We ran PBEsol in Quantum ESPRESSO on r²SCAN+rVV10 geometries on a short-circuited Pt(111)/HfO₂(001)/Pt(111) capacitor with a polar Pca2_1 film (8 cation planes thick, fcc Pt strained to fit the film, abrupt single-domain model, polarization counted from cubic fluorite) (remark: not checked against measurements; the electrode is strained by up to 6.2%; an electrode reconstructed) and found that its out-of-plane electric field in the film (negative if it opposes the polarization) is 1.4 MV/cm.

When a (001)-oriented ferroelectric KNbO₃ film (P4mm) sandwiched between short-circuited cobalt-terminated CoAl(001) electrodes (17 cation planes thick, ending in KO, CsCl-type CoAl strained to fit the film, abrupt single-domain model) is calculated with PBEsol on r²SCAN+rVV10 geometries (remark: not checked against measurements; sensitive to spin; carriers spilled into the film in r2SCAN+rVV10, so barriers and fields reflect a pinned band edge, not the interface), the out-of-plane electric field in the film (negative if it opposes the polarization) is -2.0 MV/cm.

When a zero-bias (short-circuit) FE-HfO₂(001) (Pca2_1) capacitor with two VO₂-terminated SrVO₃(001) contacts (8 cation planes thick, cubic perovskite SrVO3 strained to fit the film, abrupt single-domain model, polarization counted from cubic fluorite) is calculated with RPBE on r²SCAN+rVV10 geometries (remark: not checked against measurements; the electrode is strained by up to 7.2%; an electrode reconstructed; sensitive to spin), the out-of-plane electric field in the film (negative if it opposes the polarization) is 3.3 MV/cm.

When a shorted MIM capacitor with a wurtzite AlN(0001) dielectric and Rh(110) electrodes (8 cation planes thick, fcc Rh strained to fit the film, abrupt single-domain model) is calculated with LDA on r²SCAN+rVV10 geometries (remark: not checked against measurements), the out-of-plane electric field in the film (negative if it opposes the polarization) is -5.5 MV/cm.

We ran r²SCAN+rVV10 on a short-circuited Ru(0001)/Hf₀.₅Zr₀.₅O₂(111)/Ru(0001) capacitor with a polar Pca2_1 film (6 cation planes thick, ordered alloy, hcp Ru strained to fit the film, abrupt single-domain model, polarization counted from cubic fluorite, with Nb in place of all the outermost cations and 1/2 O added for each outermost cation at its top interface, polarized away from the top interface) (remark: not checked against measurements) and found that its out-of-plane electric field in the film (negative if it opposes the polarization) is 4.4 MV/cm.

When a shorted capacitor of tetragonal (P4mm) KNbO3 (001) between Al(001) electrodes (16 cation planes thick, ending in NbO2 below and KO above, fcc Al strained to fit the film, abrupt single-domain model, polarized away from the top interface) is calculated with RPBE on r²SCAN+rVV10 geometries (remark: not checked against measurements; an electrode reconstructed; sensitive to the k-mesh; carriers spilled into the film in r2SCAN+rVV10, so barriers and fields reflect a pinned band edge, not the interface), the out-of-plane electric field in the film (negative if it opposes the polarization) is -1.3 MV/cm.

When a shorted MIM capacitor with a wurtzite AlN(0001) dielectric and Al(111) electrodes (8 cation planes thick, fcc Al strained to fit the film, abrupt single-domain model) is calculated with RPBE on r²SCAN+rVV10 geometries (remark: not checked against measurements; an electrode reconstructed), the out-of-plane electric field in the film (negative if it opposes the polarization) is 0.4 MV/cm.

When a shorted capacitor of polar (Pca21) Hf0.5Zr0.5O2 (001) between Si-ended CoSi2(001) electrodes (12 cation planes thick, ordered alloy, fluorite-type CoSi2 strained to fit the film, abrupt single-domain model, polarization counted from cubic fluorite) is calculated with TASK on r²SCAN+rVV10 geometries (remark: not checked against measurements; the electrode is strained by up to 5.1%), the out-of-plane electric field in the film (negative if it opposes the polarization) is 0.1 MV/cm.

We ran PBEsol in Quantum ESPRESSO on r²SCAN+rVV10 geometries on a short-circuited MoN(0001)/ZrO₂(001)/MoN(0001) capacitor with a polar Pca2_1 film and N-terminated electrodes (8 cation planes thick, NiAs-type MoN strained to fit the film, abrupt single-domain model, polarization counted from cubic fluorite) (remark: not checked against measurements; the electrode is strained by up to 7.6%; an electrode reconstructed) and found that its out-of-plane electric field in the film (negative if it opposes the polarization) is 8.1 MV/cm.

When a shorted capacitor of wurtzite Al0.67Sc0.33N (0001) between Au(111) electrodes (8 cation planes thick, ordered alloy with zigzag chains of the rarer cation, fcc Au strained to fit the film, abrupt single-domain model) is calculated with self-consistent HSE06 on r²SCAN+rVV10 geometries (remark: not checked against measurements; an electrode reconstructed; a hybrid is unreliable in the metal), the out-of-plane electric field in the film (negative if it opposes the polarization) is -4.6 MV/cm.

We ran r²SCAN+rVV10 on a short-circuited TiN(111)/Hf₀.₅Zr₀.₅O₂(001)/TiN(111) capacitor with a polar Pca2_1 film and Ti-terminated electrodes (6 cation planes thick, ordered alloy, rock-salt TiN strained to fit the film, abrupt single-domain model, polarization counted from cubic fluorite) (remark: not checked against measurements; the film is so thin that its interfaces distort its middle; the film became distorted at an interface) and found that its out-of-plane electric field in the film (negative if it opposes the polarization) is -2.9 MV/cm.

When a shorted capacitor of wurtzite Ga0.67Sc0.33N (0001) between N-ended WN(0001) electrodes (8 cation planes thick, ordered alloy with zigzag chains of the rarer cation, NiAs-type WN strained to fit the film, abrupt single-domain model) is calculated with LDA on r²SCAN+rVV10 geometries (remark: not checked against measurements; an electrode reconstructed), the out-of-plane electric field in the film (negative if it opposes the polarization) is -2.4 MV/cm.

We ran RPBE on r²SCAN+rVV10 geometries on a shorted capacitor of wurtzite AlN (0001) between SrO-ended SrIrO3(001) electrodes (8 cation planes thick, cubic perovskite SrIrO3 strained to fit the film, abrupt single-domain model) (remark: not checked against measurements; an electrode reconstructed; carriers spilled into the film in r2SCAN+rVV10, so barriers and fields reflect a pinned band edge, not the interface) and found that its out-of-plane electric field in the film (negative if it opposes the polarization) is -16.5 MV/cm.

We ran PBEsol on r²SCAN+rVV10 geometries on a shorted MIM capacitor with a wurtzite Al₀.₇₅Y₀.₂₅N(0001) dielectric and Cu(111) electrodes (8 cation planes thick, ordered alloy with zigzag chains of the rarer cation, fcc Cu strained to fit the film, abrupt single-domain model) (remark: not checked against measurements) and found that its out-of-plane electric field in the film (negative if it opposes the polarization) is 0.5 MV/cm.

We ran r²SCAN+rVV10 on a short-circuited MoN(0001)/Hf₀.₅Zr₀.₅O₂(001)/MoN(0001) capacitor with a polar Pca2_1 film and Mo-terminated electrodes (8 cation planes thick, ordered alloy, NiAs-type MoN strained to fit the film, abrupt single-domain model, polarization counted from cubic fluorite) (remark: not checked against measurements; the electrode is strained by up to 8.1%) and found that its out-of-plane electric field in the film (negative if it opposes the polarization) is 4.2 MV/cm.

When a shorted MIM capacitor with a wurtzite Al₀.₆₇Sc₀.₃₃N(0001) dielectric and Mo(110) electrodes (8 cation planes thick, ordered alloy with zigzag chains of the rarer cation, bcc Mo strained to fit the film, abrupt single-domain model, with 2/3 N added for each outermost cation at its top interface, polarized toward the top interface) is calculated with RPBE on r²SCAN+rVV10 geometries (remark: not checked against measurements), the out-of-plane electric field in the film (negative if it opposes the polarization) is 3.1 MV/cm.

We ran RPBE on r²SCAN+rVV10 geometries on a shorted capacitor of tetragonal (P4mm) PbTiO3 (001) between SrO-ended SrRuO3(001) electrodes (9 cation planes thick, ending in TiO2, cubic perovskite SrRuO3 strained to fit the film, abrupt single-domain model, polarity named as it started) (remark: not checked against measurements; the film is so thin that its interfaces distort its middle; the film lost most of its polarization as it relaxed; sensitive to spin) and found that its out-of-plane electric field in the film (negative if it opposes the polarization) is -0.2 MV/cm.

We ran LDA on r²SCAN+rVV10 geometries on a short-circuited TaN(111)/ZrO₂(001)/TaN(111) capacitor with a polar Pca2_1 film and Ta-terminated electrodes (8 cation planes thick, rock-salt TaN strained to fit the film, abrupt single-domain model, polarization counted from cubic fluorite) (remark: not checked against measurements; an electrode reconstructed) and found that its out-of-plane electric field in the film (negative if it opposes the polarization) is 2.9 MV/cm.

When a shorted capacitor of wurtzite Zn0.67Mg0.33O (0001) between N-ended TaN(111) electrodes (8 cation planes thick, ordered alloy with zigzag chains of the rarer cation, rock-salt TaN strained to fit the film, abrupt single-domain model) is calculated with r²SCAN+rVV10 (remark: not checked against measurements; an electrode reconstructed; sensitive to the k-mesh; carriers spilled into the film in r2SCAN+rVV10, so barriers and fields reflect a pinned band edge, not the interface), the out-of-plane electric field in the film (negative if it opposes the polarization) is 3.2 MV/cm.

When a zero-bias (short-circuit) FE-Hf₀.₅Zr₀.₅O₂(001) (Pca2_1) capacitor with two SrO-terminated SrVO₃(001) contacts (8 cation planes thick, ordered alloy, cubic perovskite SrVO3 strained to fit the film, abrupt single-domain model, polarization counted from cubic fluorite) is calculated with LDA on r²SCAN+rVV10 geometries (remark: not checked against measurements; the electrode is strained by up to 6.8%; sensitive to spin), the out-of-plane electric field in the film (negative if it opposes the polarization) is 1.9 MV/cm.

When a shorted capacitor of wurtzite Al0.67Sc0.33N (0001) between N-ended NbN(111) electrodes (8 cation planes thick, ordered alloy with zigzag chains of the rarer cation, rock-salt NbN strained to fit the film, abrupt single-domain model) is calculated with PBEsol on r²SCAN+rVV10 geometries (remark: not checked against measurements; the electrode is strained by up to 5.0%; an electrode reconstructed), the out-of-plane electric field in the film (negative if it opposes the polarization) is -0.7 MV/cm.

We ran r²SCAN+rVV10 on a Pca2_1 HfO₂(111) ferroelectric capacitor with Si-terminated CoSi₂(111) electrodes under short-circuit boundary conditions (6 cation planes thick, fluorite-type CoSi2 strained to fit the film, abrupt single-domain model, polarization counted from cubic fluorite) (remark: not checked against measurements; the electrode is strained by up to 5.3%) and found that its out-of-plane electric field in the film (negative if it opposes the polarization) is 2.0 MV/cm.

We ran PBEsol in Quantum ESPRESSO on r²SCAN+rVV10 geometries on a Pca2_1 HfO₂(001) ferroelectric capacitor with Ni-terminated NiSi₂(001) electrodes under short-circuit boundary conditions (8 cation planes thick, fluorite-type NiSi2 strained to fit the film, abrupt single-domain model, polarization counted from cubic fluorite) (remark: not checked against measurements; the electrode is strained by up to 6.7%) and found that its out-of-plane electric field in the film (negative if it opposes the polarization) is 0.9 MV/cm.

When a wurtzite AlN(0001) capacitor with shorted NiSi₂(110) electrodes (8 cation planes thick, fluorite-type NiSi2 strained to fit the film, abrupt single-domain model) is calculated with PBEsol on r²SCAN+rVV10 geometries (remark: not checked against measurements; an electrode reconstructed), the out-of-plane electric field in the film (negative if it opposes the polarization) is 3.4 MV/cm.

When a shorted parallel-plate capacitor made of (0001)-oriented WZ Al₀.₆₇Sc₀.₃₃N and (111)-oriented, nitrogen-terminated TaN electrodes (8 cation planes thick, ordered alloy with zigzag chains of the rarer cation, rock-salt TaN strained to fit the film, abrupt single-domain model) is calculated with PBEsol on r²SCAN+rVV10 geometries (remark: not checked against measurements; the electrode is strained by up to 5.4%; an electrode reconstructed), the out-of-plane electric field in the film (negative if it opposes the polarization) is -0.4 MV/cm.

We ran TASK on r²SCAN+rVV10 geometries on a short-circuited Mo(110)/Hf₀.₅Zr₀.₅O₂(001)/Mo(110) capacitor with a polar Pca2_1 film (8 cation planes thick, ordered alloy, bcc Mo strained to fit the film, abrupt single-domain model, polarization counted from cubic fluorite, with 1/2 O added and 1/2 H added for each outermost cation at its top interface, polarized toward the top interface) (remark: not checked against measurements) and found that its out-of-plane electric field in the film (negative if it opposes the polarization) is -0.7 MV/cm.

We ran PBEsol in Quantum ESPRESSO on r²SCAN+rVV10 geometries on a shorted capacitor of polar (Pca21) Hf0.5Zr0.5O2 (001) between Pt(111) electrodes (8 cation planes thick, ordered alloy, fcc Pt strained to fit the film, abrupt single-domain model, polarization counted from cubic fluorite) (remark: not checked against measurements; the electrode is strained by up to 5.7%; an electrode reconstructed) and found that its out-of-plane electric field in the film (negative if it opposes the polarization) is 0.7 MV/cm.

When a (001)-oriented polar orthorhombic Hf₀.₅Zr₀.₅O₂ film (space group Pca2_1) between two short-circuited NbN(110) electrodes (8 cation planes thick, ordered alloy, rock-salt NbN strained to fit the film, abrupt single-domain model, polarization counted from cubic fluorite) is calculated with PBEsol on r²SCAN+rVV10 geometries (remark: not checked against measurements), the out-of-plane electric field in the film (negative if it opposes the polarization) is -6.9 MV/cm.

When a shorted capacitor of wurtzite AlN (0001) between N-ended NbN(111) electrodes (8 cation planes thick, rock-salt NbN strained to fit the film, abrupt single-domain model) is calculated with PBEsol on r²SCAN+rVV10 geometries (remark: not checked against measurements; an electrode reconstructed), the out-of-plane electric field in the film (negative if it opposes the polarization) is -4.8 MV/cm.

When a shorted capacitor of polar (Pca21) ZrO2 (001) between IrAl(110) electrodes (8 cation planes thick, CsCl-type IrAl strained to fit the film, abrupt single-domain model, polarization counted from cubic fluorite) is calculated with LDA on r²SCAN+rVV10 geometries (remark: not checked against measurements; sensitive to the k-mesh), the out-of-plane electric field in the film (negative if it opposes the polarization) is 0.6 MV/cm.

We ran TASK on r²SCAN+rVV10 geometries on a shorted MIM capacitor with a wurtzite AlN(0001) dielectric and Pt(111) electrodes (8 cation planes thick, fcc Pt strained to fit the film, abrupt single-domain model) (remark: not checked against measurements; an electrode reconstructed) and found that its out-of-plane electric field in the film (negative if it opposes the polarization) is 0.0 MV/cm.

We ran PBEsol on r²SCAN+rVV10 geometries on a shorted capacitor of tetragonal (P4mm) PbTiO3 (001) between Pt(001) electrodes (9 cation planes thick, ending in PbO, fcc Pt strained to fit the film, abrupt single-domain model) (remark: not checked against measurements; the film is so thin that its interfaces distort its middle) and found that its out-of-plane electric field in the film (negative if it opposes the polarization) is -1.5 MV/cm.